{"compound": "free-standing (110) slab of polar orthorhombic (Pca21) Hf0.5Zr0.5O2 with 8 cation layers", "system": "polar axis c, Hf and Zr in alternate planes, at -1.5% biaxial strain, bare", "method": "r2SCAN+rVV10", "remark": "not checked against measurements", "mean bond length in cation layer 1 (counted from the surface, mean of both faces) [Å]": 2.062, "mean bond length in cation layer 2 (counted from the surface, mean of both faces) [Å]": 2.121, "mean bond length in cation layer 3 (counted from the surface, mean of both faces) [Å]": 2.125, "mean bond length in cation layer 4 (counted from the surface, mean of both faces) [Å]": 2.128}
{"compound": "a free-standing (011) film of 8 cation layers cut from monoclinic (P21/c) ZrO2", "system": "with 1 × (O replaced by 2 F) on each face per 38 Å² cell", "method": "r2SCAN+rVV10", "remark": "not checked against measurements", "mean bond length in cation layer 1 (counted from the surface, mean of both faces) [Å]": 2.087, "mean bond length in cation layer 2 (counted from the surface, mean of both faces) [Å]": 2.138, "mean bond length in cation layer 3 (counted from the surface, mean of both faces) [Å]": 2.139, "mean bond length in cation layer 4 (counted from the surface, mean of both faces) [Å]": 2.140}
{"compound": "isolated slab with 6 metal-atom layers built from bulk P21/c HfO2 in the (001) orientation", "system": "at -1.5% biaxial strain, bare", "method": "r2SCAN+rVV10", "remark": "not checked against measurements", "mean bond length in cation layer 1 (counted from the surface, mean of both faces) [Å]": 2.044, "mean bond length in cation layer 2 (counted from the surface, mean of both faces) [Å]": 2.101, "mean bond length in cation layer 3 (counted from the surface, mean of both faces) [Å]": 2.108}